DFT results

[HSE] copper(II) metaarsenite in No. 135: sizes of the largest moments within atomic spheres (Cu) = 0.76 μB, sizes of the largest moments within atomic spheres (O) = 0.11 μB
[HSE] InNiS3Zr in No. 2: sizes of the largest moments within atomic spheres (Ni) = 0.91 μB